Simulation summary

MACE-MPA-0 (machine-learned potential) gives CoIrNb$_2$Si$_4$Zr$_2$ in C222, no. 21 an arithmetic mean of the Voigt and Reuss shear moduli of 48.13 GPa, an isotropic Young's modulus in the Voigt–Reuss–Hill (VRH) scheme of 131.8 GPa, a VRH Poisson's ratio of 0.369, an isotropic aggregate V$_P$ of 5.570 km s⁻¹, a S-wave velocity of the polycrystalline material of 2.538 km s⁻¹ and an elastic Debye temperature θ$_D$ of 336.2 K.
PET-OMat-S (machine-learned potential) predicts that ZnHg2SSe2 in Cmc21 has an arithmetic mean of the Voigt and Reuss shear moduli of 17.65 GPa, an isotropic Young's modulus in the Voigt–Reuss–Hill (VRH) scheme of 47.24 GPa, a VRH Poisson's ratio of 0.338, an isotropic aggregate V$_P$ of 3.266 km s⁻¹, a S-wave velocity of the polycrystalline material of 1.614 km s⁻¹ and an elastic Debye temperature θ$_D$ of 180.2 K.
PET-MAD-S 1.6+D3(BJ) (machine-learned potential) predicts that BIn$_4$P$_3$Sb$_2$ in Cm, no. 8 has an arithmetic mean of the Voigt and Reuss shear moduli of 32.87 GPa, an isotropic Young's modulus in the Voigt–Reuss–Hill (VRH) scheme of 84.44 GPa, a maximum zone-centre vibrational frequency of the computational cell of 647.0 cm^-1, a VRH Poisson's ratio of 0.284, a calculated Vickers hardness (empirical relation) of 4.964 GPa and an isotropic aggregate V$_P$ of 4.520 km s⁻¹.
PET-OMat-S (machine-learned potential) gives Hf$_2$MoPd in Fm$\bar{3}$m, no. 225 an arithmetic mean of the Voigt and Reuss shear moduli of 62.91 GPa, an isotropic Young's modulus in the Voigt–Reuss–Hill (VRH) scheme of 166.6 GPa, an elastic constant C$_{11}$ of 240.9 GPa, an elastic constant C$_{12}$ of 116.7 GPa, an elastic constant C$_{44}$ of 63.46 GPa and a VRH Poisson's ratio of 0.324.